- monoclinic HfO₂(1̄11), initially bare, with O replaced by 2 F at 0.8 per nm², recoil ejection of HfF2 from the surface, kick along the outward normal to the group HfF2 as a whole with ligands that it shared with its neighbours, which has 5 Hf-O and 3 F-Hf bonds to the surface and whose Hf lies 1.23 Å below the highest atom, 1.31 nm² cell at 0 K, one trajectory after a recoil of 21.24 eV, the departing fragment being the kicked atoms with any ligands that hung on them, less any that have broken away: r2SCAN molecular dynamics elevation gain of the departing fragment at 129.7 fs 3.52 Å, elevation gain of the departing fragment at 171.08 fs 4.01 Å, elevation gain of the departing fragment at 222.78 fs 4.50 Å
- initially clean Al(110) with 4.4 O atoms added per nm², recoil ejection of AlO from the surface, kick along the outward normal to the group AlO as a whole with ligands that it shared with its neighbours, which has 1 Al-Al, 3 Al-O and 1 O-Al bonds to the surface and whose Al lies 0.94 Å below the highest atom, 0.90 nm² cell at 0 K, one trajectory after a recoil of 11.85 eV, the departing fragment being the kicked atoms with any ligands that hung on them, less any that have broken away: r2SCAN molecular dynamics elevation gain of the departing fragment at 7.54 fs 0.53 Å, elevation gain of the departing fragment at 16.08 fs 1.06 Å, elevation gain of the departing fragment at 26.17 fs 1.56 Å, elevation gain of the departing fragment at 40.06 fs 2.05 Å, elevation gain of the departing fragment at 62.56 fs 2.51 Å, elevation gain of the departing fragment at 83.57 fs 3.04 Å